Simulation summary

| compound | symmetry | theory | result |
|---|---|---|---|
| orthorhombic Ta2SnCoO8 | Cmcm, orthorhombic | r²SCAN+U | K_0 202 GPa |
| orthorhombic Ga2Te5 | Cmc2_1, orthorhombic | r²SCAN's bands fitted to HSE06's (with spin-orbit coupling) | E_g used (HSE06+SOC) 1.12 eV |
| orthorhombic CuZr2Hf3ScTe2 | Pnma, orthorhombic | r²SCAN+rVV10 | cell volume per atom 21 Å^3/atom |
| rhombohedral ZnBPO | R3m, rhombohedral | r2SCAN meta-GGA | K_0 144 GPa |